Simulation summary

monoclinic Co₃NiRu₂Ta₂ [C2/m] by PBEsol -> mean distance from the Ni site to its 12 nearest neighbours 2.615 Å